{"compound": "bilayer of MoSSe (Se-Mo-S from the bottom) on MoSe2 midway between AbA BcB and AbA CaC stacking", "system": "bottom-up stacking notation, uppercase anions, strained into a commensurate 1×1 cell", "method": "rev-vdW-DF2", "remark": "not checked against measurements", "electrostatic potential step (vacuum above minus below) [mV]": -737.1}